Simulation summary

crystal, space group, system, functional, remark, result
Hf2Ti3Ge4 (hafnium titanium germanide), P2_1/c, (100)-oriented surface, r2SCAN, "on (100), with the saddle 1.00 eV below the gas", r2SCAN activation energy for H2O dissociation from the gas phase 0.00 eV
MgAgSb (magnesium silver antimonide), F-43m, (100)-oriented surface, r2SCAN, "on (100), O next to Mg, H to Mg and Sb", r2SCAN activation energy for H2O dissociation from the gas phase 0.01 eV; r2SCAN E_act for H2O_ads dissociation 0.82 eV; TS energy for H2O bond scission calculated with the r2SCAN meta-GGA 0.01 eV
Hf6ZrTi, P-6m2, (0001) surface, r2SCAN, "on the Hf3Ti side of (0001), with the saddle 0.66 eV below the gas", r2SCAN activation energy for H2O dissociation from the gas phase 0.00 eV
Nb-W compound NbW7, P4/mmm, (100)-oriented surface, r2SCAN, "on the NbW3 side of (100), with the saddle 0.37 eV below the gas", r2SCAN activation energy for H2O dissociation from the gas phase 0.00 eV